crystal & space group & theory & elastic constant (C11) [GPa] & elastic constant (C12) [GPa] & elastic constant (C13) [GPa] & elastic constant (C33) [GPa] & elastic constant (C44) [GPa] & elastic constant (C15) [GPa] \\
\hline
CGa6Zr10 & P-31m, No. 162 & r²SCAN & 233 & 84.9 & 75.5 & 150 & 73.2 & 9.5 \\